Calculated properties

1. pristine Ru(0001), reaction MeSO3H → O3SMe* + H* (by O-H scission; MeSO3H = methanesulfonic acid), 1.01 nm² of surface per supercell: r2SCAN+rVV10 O-H distance at the transition state (a bond that the reaction breaks) 1.18 Å, lower bound on the transition state's imaginary frequency 876 cm-1, zero-point correction to the transition-state energy (relative to the separated reactants) -0.17 eV